Simulation summary

Ti6PdIn (Pm-3, cubic), palladium-site cobalt (Co_Pd), 1 out of 4 by r2SCAN+rVV10 → density of states within about 0.4 eV of the Fermi level 1.191 states/eV per atom
MgY3Zn4 (R-3m, rhombohedral), neutral yttrium on the magnesium site (Y_Mg), supercell of 32 atoms by BEEF-vdW → density of states within about 0.4 eV of the Fermi level 0.723 states/eV per atom
CaMg14Zr (P-6m2, hexagonal) by HSE12s → density of states within about 0.4 eV of the Fermi level 0.472 states/eV per atom
Hf4PdGa (P4/mcc, tetragonal), palladium-site platinum (Pt_Pd), 1 out of 4 by r2SCAN+SOC → density of states within about 0.4 eV of the Fermi level 0.982 states/eV per atom